Ni3Cu2Ga (space group Cmmm, #65), point defect v(Ni)^{0} (next to 6 Cu, 2 Ga and 4 Ni), 36-atom supercell, referenced to the pure elements by DFT-PBEsol → defect formation enthalpy ΔHf 1.4 eV